Computed values

Q: What does ωB97X-D3(BJ) give for the gas-phase Nb(N(CH3)2)5·CH3 complex preceding the abstraction that gives Nb(CH3NCH2)(N(CH3)2)4 and CH4 (S = 1/2)?
A: The length of the C–H bond that is cleaved in the reaction is 1.10 Å, the bond order (Mayer) of the C–H bond broken on going from reactants to products is 0.95, the C-H internuclear distance for the bond formed in going from reactants to products is 2.85 Å and the Mayer bond order of the C–H bond formed in the reaction is 0.00.

Task: estimate the ωB97X-D3(BJ) result for the reactant complex of the gas-phase abstraction Ru(CH2CHCHCH2)(PhEt) + Br → Ru(cyclo[C(CHCH3)CHCHCHCHCH])(CH2CHCHCH2) + HBr (doublet; PhEt: ethylbenzene).
Answer: length of the C–H bond that is cleaved in the reaction 1.10 Å, bond order (Mayer) of the C–H bond broken on going from reactants to products 0.93, Br-H internuclear distance for the bond formed in going from reactants to products 3.03 Å and Mayer bond order of the Br–H bond formed in the reaction 0.00